Task: estimate the r2SCAN result for TiHf2Nb3C3 [R3] (on the lattice of TiTa2Nb3C3).
Answer: density of states N(E) averaged over approximately EF ± 0.2 eV 0.847 states/eV per atom

Q: What does HSE06 give for rocksalt indium phosphide (-2.25% uniaxial strain along [111])?
A: The density of states N(E) averaged over approximately EF ± 0.2 eV is 0.429 states/eV per atom, the average vF is 7.690 10⁵ m/s, the total energy per atom referenced to zero strain is 2.694 meV atom⁻¹ and the uniaxial stress (+ tensile, − compressive) is -2.047 GPa.

Task: estimate the optB88-vdW result for orthorhombic TiTa3Si2 (titanium tantalum silicide) [Fmm2] (+1.5% biaxial strain in the (001) plane).
Answer: density of states N(E) averaged over approximately EF ± 0.2 eV 0.637 states/eV per atom

Q: What does optPBE-vdW give for orthorhombic BaSrIr2Ge6 (barium strontium iridium germanide) [Amm2]?
A: The density of states N(E) averaged over approximately EF ± 0.2 eV is 0.405 states/eV per atom.

Q: What does LDA give for Mo2Co2PtNi [P4/mmm]?
A: The density of states N(E) averaged over approximately EF ± 0.2 eV is 0.948 states/eV per atom.

Task: estimate the mBEEF result for tetragonal Zr-Ti-Ag-In compound ZrTiAgIn [P4mm] (on the lattice of ZrTiCuIn).
Answer: density of states N(E) averaged over approximately EF ± 0.2 eV 0.735 states/eV per atom

Q: What does r2SCAN give for KRbAuBr3Cl [Pm]?
A: The density of states N(E) averaged over approximately EF ± 0.2 eV is 0.428 states/eV per atom.

Task: estimate the HSE06 result for tetragonal Mo4C (molybdenum carbide) [I41/amd].
Answer: density of states N(E) averaged over approximately EF ± 0.2 eV 0.551 states/eV per atom

Q: What does HSE06 give for Ba2CuAgN [P4/mmm]?
A: The density of states N(E) averaged over approximately EF ± 0.2 eV is 0.385 states/eV per atom, the Voigt–Reuss–Hill shear modulus is 24.37 GPa, the VRH-averaged elastic modulus E is 62.45 GPa, the c11 is 87.87 GPa, the c12 is 23.98 GPa and the c13 is 20.87 GPa.

Task: estimate the r2SCAN+rVV10 result for Zr4Mo [I4/m] (on the lattice of Ti4Mo).
Answer: density of states N(E) averaged over approximately EF ± 0.2 eV 1.004 states/eV per atom

Q: What does WC give for rocksalt zirconium nitride (+6.75% shear strain between [001] and [110])?
A: The density of states N(E) averaged over approximately EF ± 0.2 eV is 0.321 states/eV per atom and the average vF is 10.04 10⁵ m/s.

Task: estimate the HSE12s+SOC result for TaPd5 [Cmmm].
Answer: density of states N(E) averaged over approximately EF ± 0.2 eV 0.369 states/eV per atom

Task: estimate the WC result for tetragonal Ta-Cu-Al compound TaCu2Al3 [P4/mmm].
Answer: density of states N(E) averaged over approximately EF ± 0.2 eV 0.372 states/eV per atom

Q: What does HSE06 give for monoclinic Ta-Co-Rh compound TaCoRh [C2/m]?
A: The density of states N(E) averaged over approximately EF ± 0.2 eV is 0.406 states/eV per atom, the Voigt–Reuss–Hill shear modulus is 108.5 GPa, the VRH-averaged elastic modulus E is 287.0 GPa, the Hill-averaged Poisson ratio is 0.323, the longitudinal sound speed in the polycrystalline material is 5.453 km s⁻¹ and the polycrystalline shear wave velocity is 2.791 km s⁻¹.

Task: estimate the HSE06 result for tetragonal ordered Mg0.5Hg1.5La [P4/mmm] (remark: doubtful: it relaxed to a cell whose proportions differ from the given one's by over 8%).
Answer: density of states N(E) averaged over approximately EF ± 0.2 eV 0.690 states/eV per atom

Q: What does r2SCAN give for cubic Nb-Pt-Cu compound NbPtCu4 [F-43m]?
A: The density of states N(E) averaged over approximately EF ± 0.2 eV is 0.573 states/eV per atom.

Q: What does PBEsol give for tetragonal Hf2TaVC4 (hafnium tantalum vanadium carbide) [I4/mmm] (on the lattice of Hf2TaNbC4)?
A: The density of states N(E) averaged over approximately EF ± 0.2 eV is 0.414 states/eV per atom.

Q: What does N12 give for cubic CoSnSi (cobalt tin silicide) [F-43m] (on the lattice of CoAlSi)?
A: The density of states N(E) averaged over approximately EF ± 0.2 eV is 0.339 states/eV per atom, the average vF is 7.950 10⁵ m/s and the maximum spin magnetic moment on a single atom is 0.000 Bohr magnetons.

Q: What does LDA give for AuCuIn4 [I422]?
A: The density of states N(E) averaged over approximately EF ± 0.2 eV is 0.393 states/eV per atom.

Q: What does HSE06 give for tetragonal Rh-Ir-Al compound Rh3IrAl4 [P4/mmm]?
A: The density of states N(E) averaged over approximately EF ± 0.2 eV is 0.158 states/eV per atom.

Task: estimate the vdW-DF3-opt1 result for rhombohedral Sn9C (tin carbide) [R3m].
Answer: density of states N(E) averaged over approximately EF ± 0.2 eV 0.236 states/eV per atom

Task: estimate the PBEsol result for SrMgAu2In2 [P-3m1].
Answer: density of states N(E) averaged over approximately EF ± 0.2 eV 0.405 states/eV per atom, Voigt–Reuss–Hill shear modulus 21.34 GPa, VRH-averaged elastic modulus E 57.12 GPa, c11 121.2 GPa, c12 83.00 GPa and c13 28.90 GPa

Q: What does HSE06 give for CrB-type zirconium monosilicide (+2% biaxial strain in the (010) plane)?
A: The density of states N(E) averaged over approximately EF ± 0.2 eV is 0.228 states/eV per atom, the total energy per atom referenced to zero strain is 14.87 meV atom⁻¹ and the average in-plane stress (tensile positive) is 6.527 GPa.

Task: estimate the HSE06 result for GeSi3C3Sn [Pmm2].
Answer: density of states N(E) averaged over approximately EF ± 0.2 eV 0.141 states/eV per atom